Computed values

## a-InGaZnO$_4$, In atom (bonded to 5 O; 3.02 Å from the defect) at an O vacancy holding one H (charge -1; as H on metal; the missing O was bonded to 1 In, 1 Ga and 2 Zn; nearest metals Zn at 1.9 Å, Zn at 2.1 Å, In at 2.7 Å, Ga at 2.7 Å and Zn at 3.1 Å)
HSE06 on r2SCAN geometries results
remark: such values missed their lab check, which had only other elements; a learned potential made the glass; metals trap two of the electrons, and in HSE06 such forms are almost never as stable as charge +1
quadrupole coupling constant C_Q of ¹¹⁵In: 251 MHz